DFT results

formula	space group	case	functional	remark	result
monoclinic Ag2In2SiSe6	Cc	lead substitutional on indium (site 1 of 2), on 1 of 8 sublattice sites	DFT (r2SCAN)	-	total magnetic moment per cell 1 Bohr magnetons; highest spin moment of any atom 0.197 Bohr magnetons
RhBO3	R-3c	Ru substituting for Rh, 1 in 8	DFT (r2SCAN)	-	total magnetic moment per cell 0.999 Bohr magnetons; highest spin moment of any atom 0.819 Bohr magnetons
rhombohedral CdAl2SnO6	R3	neutral missing cadmium atom, simulation box of 40 atoms	DFT (PBEsol)	-	total magnetic moment per cell 2 Bohr magnetons; highest spin moment of any atom 0.270 Bohr magnetons
monoclinic LaTaO4	-	potassium substitutional on lanthanum, on 1 of 4 sublattice sites	PBEsol+SOC	doubtful: the moment doesn't fit the electron count, so bands are partly filled on this k-mesh	total magnetic moment per cell 0.991 Bohr magnetons; highest spin moment of any atom 0.475 Bohr magnetons; magnitude of the largest atomic orbital magnetic moment 0.004 Bohr magnetons
Y2GeO5	C2/c	As substituting for Ge, 1 in 4	DFT (r2SCAN)	-	total magnetic moment per cell 1 Bohr magnetons; highest spin moment of any atom 0.235 Bohr magnetons
triclinic Tl2SiSe3	P-1	neutral selenium-on-thallium antisite defect (8-fold site), simulation box of 36 atoms	DFT-LDA	doubtful	total magnetic moment per cell 1 Bohr magnetons; highest spin moment of any atom 0.418 Bohr magnetons
orthorhombic SrGeOSe2	P212121	lanthanum substitutional on strontium, on 1 of 8 sublattice sites	DFT (PBEsol)	-	total magnetic moment per cell 1 Bohr magnetons; highest spin moment of any atom 0.189 Bohr magnetons
monoclinic Ba2LaTaO6	C2/m	hafnium substitutional on lanthanum, on 1 of 4 sublattice sites	DFT (r2SCAN)	doubtful: the moment doesn't fit the electron count, so bands are partly filled on this k-mesh	total magnetic moment per cell 0.622 Bohr magnetons; highest spin moment of any atom 0.087 Bohr magnetons
triclinic CuPtF6	P-1	gallium substitutional on copper (site 1 of 2), on 1 of 6 sublattice sites	DFT (PBEsol)	-	total magnetic moment per cell 4 Bohr magnetons; highest spin moment of any atom 0.599 Bohr magnetons
NaN3	R-3m	neutral O interstitial, 32-atom cell	r2SCAN+D3(BJ)-ATM	-	total magnetic moment per cell 2 Bohr magnetons; highest spin moment of any atom 0.570 Bohr magnetons
WAlO4	C2/m	Sc substituting for W, 1 in 6	DFT (PBEsol)	-	total magnetic moment per cell 1 Bohr magnetons; highest spin moment of any atom 0.241 Bohr magnetons
K2LiSb	Cmcm	neutral K vacancy, 32-atom cell	optPBE-vdW	doubtful: the moment doesn't fit the electron count, so bands are partly filled on this k-mesh	total magnetic moment per cell 0.748 Bohr magnetons; highest spin moment of any atom 0.090 Bohr magnetons
orthorhombic Na3Sr2CaSb2Bi	Amm2	neutral missing bismuth atom, simulation box of 36 atoms	DFT (PBEsol)	doubtful	total magnetic moment per cell 0.333 Bohr magnetons; highest spin moment of any atom 0.017 Bohr magnetons
VPt3S4Se4	-	indium substitutional on platinum (next to 3 S and 3 Se) in a sheet, on 1 of 9 sublattice sites	DFT (r2SCAN)	-	total magnetic moment per cell 2 Bohr magnetons; highest spin moment of any atom 1.093 Bohr magnetons
monoclinic Hf3SnS8	P2/m	niobium substitutional on hafnium (site 1 of 2), on 1 of 6 sublattice sites	rVV10	doubtful	total magnetic moment per cell 0.103 Bohr magnetons; highest spin moment of any atom 0.033 Bohr magnetons
orthorhombic MgNb2S4	Pnnm	neutral niobium-on-magnesium antisite defect, simulation box of 28 atoms	DFT (r2SCAN)	doubtful: a missing or small moment may come from starting with too little spin, or none	total magnetic moment per cell 1 Bohr magnetons; highest spin moment of any atom 0.639 Bohr magnetons
tetragonal Zn2PBr	I-42d	neutral missing bromine atom, simulation box of 32 atoms	DFT (PBEsol)	doubtful	total magnetic moment per cell 0.111 Bohr magnetons; highest spin moment of any atom 0.003 Bohr magnetons
zircon-type LuVO4	-	tungsten substitutional on lutetium, x_W = 16.7%	r2SCAN+rVV10	-	total magnetic moment per cell 3 Bohr magnetons; highest spin moment of any atom 0.721 Bohr magnetons
rhombohedral NaAlPb2O6	R3	neutral aluminum-on-lead antisite defect (site 2 of 2), simulation box of 40 atoms	PBEsol+D3(BJ)	-	total magnetic moment per cell 1 Bohr magnetons; highest spin moment of any atom 0.202 Bohr magnetons
monoclinic HgO	C2/c	copper substitutional on mercury, on 1 of 18 sublattice sites	r2SCAN+D3(BJ)	-	total magnetic moment per cell 1 Bohr magnetons; highest spin moment of any atom 0.622 Bohr magnetons
rhombohedral ordered In0.25Al0.75P	R3m	titanium substitutional on indium, on 1 of 4 sublattice sites	DFT-LDA	-	total magnetic moment per cell 1.001 Bohr magnetons; highest spin moment of any atom 0.632 Bohr magnetons
γ-Ni2SiO4	-	boron substitutional on nickel, on 1 of 8 sublattice sites	vdW-DF	-	total magnetic moment per cell 13 Bohr magnetons; highest spin moment of any atom 1.579 Bohr magnetons
Cs3Au2I	P4/mmm	neutral I vacancy, 24-atom cell	MS-B86bl	doubtful	total magnetic moment per cell 0.330 Bohr magnetons; highest spin moment of any atom 0.002 Bohr magnetons
hexagonal KCuSe	P63/mmc	neutral copper-on-selenium antisite defect, simulation box of 24 atoms	AM05	doubtful	total magnetic moment per cell 0.450 Bohr magnetons; highest spin moment of any atom 0.045 Bohr magnetons
monoclinic Na2TlFeO4	P2/m	tin substitutional on thallium, on 1 of 4 sublattice sites	DFT (r2SCAN)	doubtful	total magnetic moment per cell 0.000 Bohr magnetons; highest spin moment of any atom 3.964 Bohr magnetons
cubic AlB3N4	P-43m	neutral missing aluminum atom, simulation box of 64 atoms	N12	-	total magnetic moment per cell 3 Bohr magnetons; highest spin moment of any atom 0.501 Bohr magnetons
cubic Li6PO5Cl	F-43m	neutral missing lithium atom, simulation box of 52 atoms	PBEsol+D3	-	total magnetic moment per cell 1 Bohr magnetons; highest spin moment of any atom 0.703 Bohr magnetons
triclinic BaZn2B2O6	P-1	aluminum substitutional on zinc, on 1 of 6 sublattice sites	PBEsol+D3	-	total magnetic moment per cell 1 Bohr magnetons; highest spin moment of any atom 0.369 Bohr magnetons
trigonal PNO	P32	silicon substitutional on phosphorus, on 1 of 18 sublattice sites	PBEsol+D3	-	total magnetic moment per cell 1 Bohr magnetons; highest spin moment of any atom 0.412 Bohr magnetons
hexagonal InGaO3	-	tungsten substitutional on indium, on 1 of 8 sublattice sites	DFT (PBEsol)	doubtful: the moment doesn't fit the electron count, so bands are partly filled on this k-mesh	total magnetic moment per cell 2.406 Bohr magnetons; highest spin moment of any atom 1.194 Bohr magnetons
β-Si3N4	P63/m	Rh substituting for Si, 1 in 18	MS-B86bl	-	total magnetic moment per cell 0.999 Bohr magnetons; highest spin moment of any atom 0.513 Bohr magnetons
rhombohedral YGaSe2	R-3m	neutral selenium-on-gallium antisite defect, simulation box of 28 atoms	MS0	-	total magnetic moment per cell 3 Bohr magnetons; highest spin moment of any atom 1.273 Bohr magnetons